According to a mean-field microkinetic model on r2SCAN+rVV10//rev-vdW-DF2 (worse than guessing on published processes), thermal ALD of Rh on Rh(111) from Rh(cod)Cp, then N2H4 (doses: 10 Pa for 2 s then 100 Pa for 10 s, with 5 s purges, cod: 1,5-cyclooctadiene) (remark: this model missed its lab check; the model has no sink for the precursor's carbon, so any that stays limits growth; the slab's lower magnetic state isn't used; no growth of Rh, with solid C favoured; that may be false, as this functional puts deposition too far uphill) has a net growth per cycle (GPC) of Rh at 100 °C of 0.00 atoms/nm², a net growth per cycle (GPC) of Rh at 200 °C of 0.00 atoms/nm² and a net growth per cycle (GPC) of Rh at 300 °C of 0.00 atoms/nm².